Compound & Symmetry & Functional & Energy separation from the first inflection point to the first maximum [eV] \\
\hline
CuMnO3F & C2/m & r2SCAN & 1.7 \\
orthorhombic Li$_{3}$CuO$_{2}$F$_{2}$ & Cmmm, orthorhombic & r2SCAN & 0.4 \\